| Compound | Case | Functional | Shortest Ti-Mo distance [Å] | Sheet deformation energy [eV] |
|---|---|---|---|---|
| one titanium atom on free-standing monolayer 1H-MoS2 with oxygen in place of one sulfur of the upper face | saddle-point geometry for through-sheet diffusion | r2SCAN+rVV10 | 2.44 | 7.51 |